First-principles data

formula  symmetry  method  magnitude of the Mg quadrupole coupling constant [MHz]  highest pure quadrupole resonance frequency of magnesium [MHz]  electric field gradient Vzz at Zn [×10²¹ V/m²]  zinc electric field gradient (EFG) asymmetry parameter  magnitude of the Zn quadrupole coupling constant [MHz]  highest pure quadrupole resonance frequency of zinc [MHz]
BaMgIrZn2  P4/mmm  r²SCAN  22.3  6.69  -14.0  0.10  41.4  12.4